Computed values

crystal, space group, functional, remark, ΔH_mix relative to Cd₄Hg₂S₃Te₃ (Cm) and Cd₄Hg₂S₃Se₃ (Cm) [meV per atom]
Cd4Hg2S3Te2Se, Cm, LDA, doubtful: it includes the strain energy of another functional's geometry, 8.509